| formula | space group | case | theory | remark | result | experimental value |
|---|---|---|---|---|---|---|
| trigonal V2TiSiC4 | P3m1, #156 | +2.25% [0001] uniaxial strain | r2SCAN | - | volume 12 Å³ per atom | - |
| tetragonal Ti2TaPd | P4/mmm, #123 | - | PBEsol | - | resistivity at 300 K 20 μΩ cm | - |
| monoclinic CaGe3S4 | Pm, #6 | biaxially strained by -2.4% in the (010) plane | BEEF-vdW | - | calculated band gap 0.8 eV | - |
| tetragonal V4GaSn | P4/mmm, #123 | with the lattice vectors of V4GaGe | HSE06 | - | calculated band gap 0.0 eV | - |
| monoclinic Cd6S2Te3Se | Cm, #8 | - | PBEsol | - | energy of formation -0.5 eV per atom | - |
| AlN | F-43m | at 16 GPa | PBEsol on HSE06 bands + spin-orbit coupling | - | electron mobility at 300 K (mean over directions) 528.9 cm²/(V s); hole mobility at 300 K (mean over directions) 23.08 cm²/(V s) | AlN (P63mc) at ambient pressure: electron mobility = 426 cm²/(V s); AlN (wurtzite, P63mc) at ambient pressure: hole mobility = 14 cm²/(V s) (highest value) |
| orthorhombic GePtO4 | Cmmm, #65 | - | MACE-MPA-0 (machine-learned potential) | without LO-TO splitting | top optical phonon 682 cm⁻¹ | - |
| monoclinic Na2YScS4 | P2/m, #10 | - | r2SCAN | - | volume 21 Å³ per atom | - |